Q: What does LAK ΔSCF on r²SCAN geometries give for an O atom (neighbours Ga at 1.96 Å (which has 4 O), In at 2.12 Å (5 O), Zn at 2.16 Å (4 O), In at 2.23 Å (5 O); 2.07 Å from the defect) at an O vacancy holding one H (charge -1; as H on metal; the missing O was bonded to 1 In, 2 Ga and 1 Zn; nearest metals Ga at 1.8 Å, Ga at 2.1 Å, In at 2.3 Å, Zn at 2.4 Å and In at 3.7 Å) in InGaZnO₄ in the amorphous phase (remark: not checked against measurements; a learned potential made the glass; metals trap two of the electrons, and in HSE06 such forms are almost never as stable as charge +1; without the cell's charged background, about 0.2 eV higher per unit of positive charge)?
A: The core-level O 1s binding-energy shift (relative to its element's mean in the defect-free film) is 0.58 eV.

Q: What does RPBE on rescaled r²SCAN geometries give for an extra Cl atom in amorphous Ru50Ta50 (in one cell, at the highest saddle of the easiest endless path, with nearby atoms Ta 2.32, Ta 2.33, Ru 2.48, Ta 2.48, Ru 2.59, Ta 2.71 Å away, without zero-point energy) (remark: not checked against measurements; for H in metallic glasses such barriers are mostly above the measured ones; a learned potential made the glass)?
A: The activation energy of permeation (per atom, from Cl2 gas) is 3.29 eV and the activation energy of diffusion is 2.07 eV.

Task: estimate the rev-vdW-DF2 result for COH* → OH* + C* on Al/Rh-terminated RhAl(110) (remark: not checked against measurements).
Answer: reaction energy (each species adsorbed separately) 0.28 eV

Q: What does DFT-r2SCAN give for interstitial C in W (Im-3m) (most stable site, C next to 6 W)?
A: The shortest C-W distance is 1.93 Å and the distance of C from the nearest ideal W site is 1.59 Å.

Q: What does transition-state theory on rev-vdW-DF2//r²SCAN+rVV10 give for the etch step (*Ge)2(*GeH)GeH + HF(g) + HF(g) → (*Ge)2(*GeH)GeF + HF(g) + H2(g) (HF replacing H, with a second HF as the proton's relay) on Ge(100)(2×1) with two H atoms per dimer (one on each Ge) (1.28 nm² slab model) (remark: r2SCAN+rVV10 missed its lab check on barriers)?
A: The log10 of the rate constant of crossing the barrier in s⁻¹ (from the adsorbed state, 25 °C) is -1.5, the log10 of the rate constant of crossing the barrier in s⁻¹ (from the adsorbed state, 250 °C) is 4.5 and the log10 of the rate constant of crossing the barrier in s⁻¹ (from the adsorbed state, 600 °C) is 7.7.

Task: estimate the RPBE ΔSCF on r²SCAN+rVV10 geometries result for a C atom (bonded to H, 2 C and Pt) of intact adsorbed Pt(MeCp)Me3 on bare NiSi(010), in the setting Pnma, whose b is the shortest axis (coverage 0.89 per nm²) (remark: its lab check passed, but had no case like this; the thin slab distorts; the surface is metastable, as it has a lower form; partly dissociated, with a bond stretched by over 18%; at best metastable, as a reacted form is lower).
Answer: core-level C 1s binding energy (from the Fermi level, calibrated to one measured line) 284.29 eV

Task: estimate the transition-state theory on rev-vdW-DF2//r²SCAN+rVV10 result for the reaction Mo(CO)6 → MoC6O6(NH2)* (in which the surface's Si-N bond parts, with what it took from the surface in brackets) at a full inhibitor layer of butanoic acid (bound by nPrCOOH + NH2* → C4H7O2* + NH3; 4.3 per nm²) on amorphous Si3N4 with 4.3 NH2 and 4.3 NH per nm² (1.16 nm² cell, gas at 10 Pa) (remark: not checked against measurements; an unconfirmed saddle; its edge-sharing tetrahedra may be unusually reactive; one patch of a glass that a learned potential made; the slab has a lower form; with estimated vibrations).
Answer: log10 of the rate constant of the reaction from the adsorbed state in s⁻¹ (250 °C) -10.7

Q: What does rev-vdW-DF2 give for the reaction of adsorbed N,N'-diisopropylacetamidinate with adsorbed NH₃ to give adsorbed N,N'-diisopropylacetamidine and adsorbed NH₂ on Cu(111) (HiPr-amd: N,N'-diisopropylacetamidine, iPr-amd: N,N'-diisopropylacetamidinate)?
A: The N-H distance in the transition state (breaking bond) is 1.51 Å, the N-H distance in the transition state (forming bond) is 1.15 Å, the magnitude of the transition state's imaginary frequency (rigid slab) is 203 cm-1, the net Bader charge on the adsorbate in the transition state is -0.41 e and the zero-point correction to the forward barrier is -0.09 eV.